Calculated properties

Al3In3Ga2P2As6 (Pm)
functional: PBE
electron effective mass m*: 0.05 m_e

monoclinic Cs4Si2AsP3 (Cm)
functional: PBE+D3(BJ)
electron effective mass m*: 0.55 m_e